Computed values

1. chlorinated monoclinic HfO2(-111), with 2.3 terminal Cl and 6.9 bridging Cl per nm², reaction Cl* + Hf(OtBu)4 → OtBu* + HfCl(OtBu)3 (Hf(OtBu)4 = tetrakis(tert-butoxo)hafnium), 1.31 nm² cell: r2SCAN+rVV10 (remark: includes the strain of a crowded layer) length of the new O-Hf bond in the product 1.92 Å
2. α-cristobalite SiO2(101) with 4.9 OCH3 per nm², reaction OMe* + MoOCl4 → MoOCl4(OMe)* (bound by one of its O in the place of that OMe), 1.63 nm² cell: r2SCAN+rVV10 (remark: an unconfirmed saddle) Bader charge of the reacting Si atom at the transition state 3.34 e, Bader charge of the reacting Mo atom at the transition state 2.45 e
3. bare (100) face of TiN, reaction MoO2Cl2 → MoO2Cl* + Cl* at a full inhibitor layer of benzaldehyde (bound by benzaldehyde → benzaldehyde*; 2.2 per nm²), less one molecule per cell,, 1.78 nm² cell, gas at 10 Pa: transition-state theory on r2SCAN+rVV10 (remark: not checked against measurements; with estimated vibrations) Arrhenius activation energy of the reaction from the adsorbed state (400 °C) 1.11 eV, log10 of the prefactor of the reaction from the adsorbed state in s⁻¹ (400 °C) 13.2, log10 of the rate constant of the reaction from the adsorbed state in s⁻¹ (400 °C) 4.9, log10 of the reverse rate constant in s⁻¹ (400 °C) 11.3, log10 of the forward rate per site in s⁻¹, ignoring the reverse reaction (400 °C) 4.1
4. bare tungsten(110), reaction [C6H6N]* + ZrCl4 → Cl* + [C6H6N]ZrCl3* at a full inhibitor layer of aniline (bound by aniline → C6H6N* + ½ H2; 2.7 per nm²), 1.48 nm² cell, gas at 10 Pa: transition-state theory on optB88-vdW//r2SCAN+rVV10 (remark: not checked against measurements; from a constrained structure, not a true saddle; the product can fall back, so it assumes a further step that takes 1 s; with estimated vibrations) log10 of the net rate per site in s⁻¹, ignoring competing reactions (150 °C) -1.4, log10 of the net rate per site in s⁻¹, ignoring competing reactions (250 °C) -3.8, log10 of the net rate per site in s⁻¹, ignoring competing reactions (350 °C) -5.4
5. bare Ru(10-10), reaction MoO2Cl2 → MoO2Cl* + Cl* at a full inhibitor layer of (dimethylamino)trimethylsilane (bound by SiMe3(NMe2) → SiC5H14N* + ½ H2; 2.2 per nm²), 0.92 nm² cell: r2SCAN+rVV10 (remark: not checked against measurements; r2SCAN+rVV10's magnetism here may be an artefact) transition-state energy (relative to the separated reactants) -3.55 eV, activation barrier (from the adsorbed state) 0.28 eV, reaction energy (from the separated reactants to the adsorbed products) -3.84 eV
6. bare copper(111), (1-ethyl-1,4-cyclohexadiene)(ethylbenzene)ruthenium adsorbed on a full inhibitor layer of acetic acid (bound by AcOH → C2H3O2* + ½ H2; 6.7 per nm²), less one molecule per cell,, 1.48 nm² cell: transition-state theory on optB88-vdW//r2SCAN+rVV10 (remark: not checked against measurements; with estimated vibrations) Arrhenius activation energy of molecular desorption (250 °C) 0.76 eV, log10 of the rate constant of molecular desorption in s⁻¹ (150 °C) 10.0, log10 of the rate constant of molecular desorption in s⁻¹ (250 °C) 11.8, log10 of the rate constant of molecular desorption in s⁻¹ (350 °C) 12.9
7. distorted cubic TaN(100), bare, bis(dimethylamino)dimethylsilane adsorbed, 1.54 nm² cell: rev-vdW-DF2//r2SCAN+rVV10 (remark: not checked against measurements; a structure isn't fully relaxed; its electronic state is in doubt; the ideal slab's distortion is peculiar to this cell) molecular adsorption energy (negative if bound) -2.05 eV
8. amorphous Ta2O5 with 4.7 OH per nm², carrying the product of O-H* + Ru(EtCp)(NC4H4) → O-Ru(EtCp)* + pyrrole, reaction Ru(EtCp)* + H2 → RuH(EtCp)* + H* (with that H on an atom that held the fragment), 1.27 nm² cell: optB88-vdW//r2SCAN+rVV10 (remark: not checked against measurements; one patch of a glass that a learned potential made; the slab has a lower form) activation barrier (from the adsorbed state) 1.27 eV, transition-state energy (relative to the separated reactants) 0.97 eV, reaction energy (from the separated reactants to the adsorbed products) 0.39 eV
9. hydrogen-passivated Si0.5Ge0.5(100)-(2×1) surface with a single H on every dimer atom, tetrakis(ethylmethylamido)hafnium adsorbed, 1.22 nm² cell: transition-state theory on HSE06-D3(BJ)//r2SCAN+rVV10 (remark: not checked against measurements; crowded by its periodic images; one random arrangement of the alloy) Arrhenius activation energy of molecular desorption (250 °C) 0.93 eV, log10 of the rate constant of molecular desorption in s⁻¹ (150 °C) 8.3, log10 of the rate constant of molecular desorption in s⁻¹ (250 °C) 10.4, log10 of the rate constant of molecular desorption in s⁻¹ (350 °C) 11.9, log10 of the rate constant of molecular desorption in s⁻¹ (450 °C) 12.9